When a Sr-on-Gd substitution in tetragonal VGdO4 in I4_1/amd (1 in 6) is calculated with HSE06, the calculated widest band gap in the vicinity of the Fermi level is 4.066 eV, the calculated HOMO-LUMO gap is 0.000 eV, the total magnetic moment per cell is 34 μ_B and the maximum spin magnetic moment on a single atom is 6.846 μ_B. When orthorhombic As2S5 in Fdd2 is calculated with PBEsol, the calculated widest band gap in the vicinity of the Fermi level is 1.955 eV and the calculated HOMO-LUMO gap is 1.955 eV. In the lab, As2S5 (amorphous) shows an optical gap of 2.2 eV (optical absorption edge). When orthorhombic GeSiO4 in Pmmm is calculated with DD-RSH-CAM, the calculated widest band gap in the vicinity of the Fermi level is 7.182 eV and the calculated HOMO-LUMO gap is 7.182 eV. When a Sr-on-Gd substitution (site 1 of 2) in cubic Gd2O3 in Ia-3 (1 in 16) is calculated with HSE06, the calculated widest band gap in the vicinity of the Fermi level is 5.066 eV, the calculated HOMO-LUMO gap is 0.000 eV, the total magnetic moment per cell is 104 μ_B and the maximum spin magnetic moment on a single atom is 6.843 μ_B. When undoped Gd2O3 (Ia-3) is measured, the band gap is 5.3 eV (approximate). We ran evGW0@PBEsol on a neutral Te vacancy (next to 1 Ca, 3 Pb and 2 Sn) in monoclinic SnPb2CaTe4 in P2/m (32-atom cell) and found that its calculated widest band gap in the vicinity of the Fermi level is 0.937 eV and its calculated HOMO-LUMO gap is 0.937 eV. When a neutral Li interstitial defect in rhombohedral CdK4Cl6 in R-3c (44-atom cell) is calculated with PBEsol (remark: doubtful: the moment doesn't fit the electron count, so bands are partly filled on this k-mesh), the calculated widest band gap in the vicinity of the Fermi level is 3.721 eV and the calculated HOMO-LUMO gap is 0.000 eV. We ran r2SCAN+D3(BJ) on trigonal Sn3GeSSe7 in P3m1 and found that its calculated widest band gap in the vicinity of the Fermi level is 0.455 eV and its calculated HOMO-LUMO gap is 0.455 eV. When trigonal Bi2SrO6 in P-31m is calculated with PBEsol (remark: doubtful), the calculated widest band gap in the vicinity of the Fermi level is 2.023 eV. When it is measured, the optical gap is 1.93 eV (diffuse reflectance).